monoclinic GaV3O9 in #15; HSE06 with spin-orbit coupling where it matters, over all directions; mean electron mass 4.07 electron masses